Calculated properties

Q: What does HSE06 give for Ti₆In₂N (P3̄m1) (at 3 GPa)?
A: The computed band gap is 0.0 eV.

Task: estimate the HSE06 result for CsOsBr₆ (R3̄m).
Answer: volume 39 Å³ per atom